| formula | case | method | remark | result |
|---|---|---|---|---|
| AlH3* -> AlH2* + H* on γ-TiAl(110) with Al termination | - | harmonic transition-state theory on RPBE//rev-vdW-DF2 | - | log10 of the forward rate constant in s⁻¹ (200 °C) 12.5; log10 of the forward rate constant in s⁻¹ (300 °C) 12.5; log10 of the forward rate constant in s⁻¹ (400 °C) 12.5; log10 of the backward rate constant in s⁻¹ (300 °C, per site at unit coverages) 8.9; log10 of the reaction probability per collision from the gas (300 °C) 0.0 |
| *WOCl4 + *SiI3 → *WOCl3 + *SiClI3 on Si-terminated tetragonal-phase WSi2(112) | - | harmonic transition-state theory on optB88-vdW//rev-vdW-DF2 | the same calculation in rev-vdW-DF2 missed its lab check on barriers; close to its periodic image, so may depend on the cell's size; the barrier may be far too high, as the path may not begin at the reactant's lowest pose; only an estimate, as no saddle converged; further bonds break past the saddle | log10 of the forward rate constant in s⁻¹ (200 °C, per site at unit coverages) 2.8; log10 of the forward rate constant in s⁻¹ (300 °C, per site at unit coverages) 4.6; log10 of the forward rate constant in s⁻¹ (400 °C, per site at unit coverages) 5.9 |
| the reaction Rh(cod)* → Rh(cyclo[CH2CH2CHCHCH2CHCHCH])* + H* on Rh(111) precovered with 4.0 N per nm² | 1.01 nm² cell, cod: 1,5-cyclooctadiene | harmonic transition-state theory on optB88-vdW//rev-vdW-DF2 | the same calculation in rev-vdW-DF2 missed its lab check on clean surfaces' barriers; the barrier may be too low, as DFT didn't follow the whole path | log10 of the forward rate constant in s⁻¹ (200 °C) 2.0; log10 of the forward rate constant in s⁻¹ (300 °C) 4.0; log10 of the forward rate constant in s⁻¹ (400 °C) 5.4; log10 of the backward rate constant in s⁻¹ (300 °C, per site at unit coverages) 8.3 |
| formation of 2 H* from surface-bound H2 on the (111) facet of Ir with CO already adsorbed at an areal density of 5.8 nm⁻² | surface cell area 1.03 nm² | harmonic transition-state theory on optB88-vdW//rev-vdW-DF2 | the same calculation in rev-vdW-DF2 missed its lab check on clean surfaces' barriers; the saddle is mainly another motion than the bond's breaking | log10 of the forward rate constant in s⁻¹ (200 °C) 10.4; log10 of the forward rate constant in s⁻¹ (300 °C) 10.7; log10 of the forward rate constant in s⁻¹ (400 °C) 10.9; log10 of the backward rate constant in s⁻¹ (300 °C, per site at unit coverages) 7.6; log10 of the reaction probability per collision from the gas (300 °C, if the layer doesn't block it) -1.2 |
| bond scission of adsorbed SiCl3 that gives SiCl2* and Cl* on molybdenum (110) | - | harmonic transition-state theory on optB88-vdW//rev-vdW-DF2 | the same calculation in rev-vdW-DF2 missed its lab check on barriers; the saddle is mainly another motion than the bond's breaking | log10 of the forward rate constant in s⁻¹ (200 °C) 12.0; log10 of the forward rate constant in s⁻¹ (300 °C) 12.1; log10 of the forward rate constant in s⁻¹ (400 °C) 12.1; log10 of the backward rate constant in s⁻¹ (300 °C, per site at unit coverages) 4.6 |
| CHNH2* fragmentation step giving NH2* + CH* on a CoSi(100) slab with an Co/Si mixed termination | - | harmonic transition-state theory on RPBE//rev-vdW-DF2 | - | log10 of the forward rate constant in s⁻¹ (200 °C) -0.7; log10 of the forward rate constant in s⁻¹ (300 °C) 1.8; log10 of the forward rate constant in s⁻¹ (400 °C) 3.6; log10 of the backward rate constant in s⁻¹ (300 °C, per site at unit coverages) -1.6 |
| SiF3(ads) → SiF2(ads) + F(ads) on hexagonal MoSi2(10-11) (Si termination) | - | harmonic transition-state theory on rev-vdW-DF2 | this method missed its lab check on barriers | log10 of the forward rate constant in s⁻¹ (200 °C) 11.7; log10 of the forward rate constant in s⁻¹ (300 °C) 11.8; log10 of the forward rate constant in s⁻¹ (400 °C) 11.9; log10 of the backward rate constant in s⁻¹ (300 °C, per site at unit coverages) 11.5 |
| CHOH(a) → CH(a) + OH(a) on the (110) face of CsCl-prototype RuSi terminated by both Ru and Si | - | harmonic transition-state theory on r2SCAN+rVV10//rev-vdW-DF2 | the same calculation in rev-vdW-DF2 missed its lab check on barriers | log10 of the forward rate constant in s⁻¹ (200 °C) 3.3; log10 of the forward rate constant in s⁻¹ (300 °C) 4.9; log10 of the forward rate constant in s⁻¹ (400 °C) 6.0; log10 of the backward rate constant in s⁻¹ (300 °C, per site at unit coverages) -0.3 |
| CH2C(O)CHCC(a) → CCCHCO(a) + CH2(a) on the ruthenium (10-11) surface | - | harmonic transition-state theory on rev-vdW-DF2 | this method missed its lab check on barriers | log10 of the forward rate constant in s⁻¹ (200 °C) 3.8; log10 of the forward rate constant in s⁻¹ (300 °C) 5.5; log10 of the forward rate constant in s⁻¹ (400 °C) 6.7; log10 of the backward rate constant in s⁻¹ (300 °C, per site at unit coverages) 4.9 |
| reaction Ti(N(CH3)2)4* → Ti(N(CH3)2)3* + N(CH3)2* on Si-terminated C54-TiSi2(111) | - | harmonic transition-state theory on optB88-vdW//rev-vdW-DF2 | the same calculation in rev-vdW-DF2 missed its lab check on barriers | log10 of the forward rate constant in s⁻¹ (200 °C) 9.8; log10 of the forward rate constant in s⁻¹ (300 °C) 10.4; log10 of the forward rate constant in s⁻¹ (400 °C) 10.8; log10 of the backward rate constant in s⁻¹ (300 °C, per site at unit coverages) 7.9; log10 of the reaction probability per collision from the gas (300 °C) 0.0 |
| dissociation of adsorbed SiFN(CH3)2 into adsorbed SiN(CH3)2 and an adsorbed F atom on Si-terminated PtSi(011) (axes b < a < c) | - | harmonic transition-state theory on r2SCAN+rVV10//rev-vdW-DF2 | the same calculation in rev-vdW-DF2 missed its lab check on barriers | log10 of the forward rate constant in s⁻¹ (200 °C) 2.6; log10 of the forward rate constant in s⁻¹ (300 °C) 4.5; log10 of the forward rate constant in s⁻¹ (400 °C) 5.8; log10 of the backward rate constant in s⁻¹ (300 °C, per site at unit coverages) 1.8 |
| the reaction SiI* + H* → HI* + Si* on Si-terminated NbSi2(10-12) | - | harmonic transition-state theory on RPBE//rev-vdW-DF2 | a pose with a barely broken bond is lower; the saddle is mainly another motion than the bond's breaking | log10 of the forward rate constant in s⁻¹ (200 °C, per site at unit coverages) -6.8; log10 of the forward rate constant in s⁻¹ (300 °C, per site at unit coverages) -3.2; log10 of the forward rate constant in s⁻¹ (400 °C, per site at unit coverages) -0.6 |
| reaction Al(dmap)(CH3)* → Al(dmap)* + CH3* on Al-terminated θ-CuAl2(001) | dmap: 1-dimethylamino-2-propoxide | harmonic transition-state theory on rev-vdW-DF2 | this method missed its lab check on barriers | log10 of the forward rate constant in s⁻¹ (200 °C) 6.8; log10 of the forward rate constant in s⁻¹ (300 °C) 7.7; log10 of the forward rate constant in s⁻¹ (400 °C) 8.4; log10 of the backward rate constant in s⁻¹ (300 °C, per site at unit coverages) 9.4 |
| the reaction Al(CH3)2Br* → Al(CH3)2* + Br* on Al/Sc-terminated Al3Sc(111) | - | harmonic transition-state theory on rev-vdW-DF2 | this method missed its lab check on barriers; the saddle is mainly another motion than the bond's breaking | log10 of the forward rate constant in s⁻¹ (200 °C) 10.4; log10 of the forward rate constant in s⁻¹ (300 °C) 10.8; log10 of the forward rate constant in s⁻¹ (400 °C) 11.0; log10 of the backward rate constant in s⁻¹ (300 °C, per site at unit coverages) 8.5; log10 of the reaction probability per collision from the gas (300 °C) 0.0 |
| formation of Ru* and cyclo[CCHCHCHCHCH]* from Ru(cyclo[CCHCHCHCHCH])* on the RuAl(100) surface terminated by Al atoms | - | harmonic transition-state theory on rev-vdW-DF2 | this method missed its lab check on barriers; only an estimate, as no saddle converged | log10 of the forward rate constant in s⁻¹ (200 °C) 3.4; log10 of the forward rate constant in s⁻¹ (300 °C) 5.2; log10 of the forward rate constant in s⁻¹ (400 °C) 6.4; log10 of the backward rate constant in s⁻¹ (300 °C, per site at unit coverages) 11.4 |
| surface reaction CH3CH(a) → CH3C(a) + H(a) on the Si termination of HfSi(210) (unit cell axes b < c < a) | - | harmonic transition-state theory on RPBE//rev-vdW-DF2 | - | log10 of the forward rate constant in s⁻¹ (200 °C) 2.6; log10 of the forward rate constant in s⁻¹ (300 °C) 4.5; log10 of the forward rate constant in s⁻¹ (400 °C) 5.8; log10 of the backward rate constant in s⁻¹ (300 °C, per site at unit coverages) 7.2 |